Computed values

1. amorphous SiO₂ with 4.1×10¹⁴ OH/cm², bis(cyclopentadienyl)cobalt adsorbed on a full inhibitor layer of (dimethylamino)trimethylsilane (bound by SiMe3(NMe2) + H* → SiC3H9* + C2H7N; 2.8 per nm²), 1.45 nm² cell: r²SCAN+rVV10 (remark: not checked against measurements; one patch of a glass that a learned potential made; the slab has a lower form) E_ads of the molecule (negative = bound) -0.52 eV